First-principles data

r²SCAN+rVV10 predicts that neodymium-doped ZrO2, antipolar orthorhombic phase (Pbca), 6.25% of cation sites doped, 1.56% of oxygen sites vacant as compensation (fully relaxed Zr30Nd2O63 supercell, one special quasi-random structure) has an effective coordination of Nd atoms of 6.5, a mean bond length of neodymium atoms of 2.347 Å, an effective coordination of Zr atoms of 6.7, a mean bond length of zirconium atoms of 2.148 Å, an effective coordination of O atoms of 3.4 and a mean bond length of oxygen atoms of 2.152 Å.

r²SCAN+rVV10 gives monoclinic (P21/c) HfO2 with Nd on 12.5% of the cation sites and compensating vacancies on 3.12% of the O sites (stress-free, one quasi-random Hf28Nd4O62 cell) an effective coordination of Nd atoms of 6.6, a mean bond length of neodymium atoms of 2.353 Å, an effective coordination of Hf atoms of 6.5, a mean bond length of hafnium atoms of 2.122 Å, an effective coordination of O atoms of 3.3 and a mean bond length of oxygen atoms of 2.136 Å.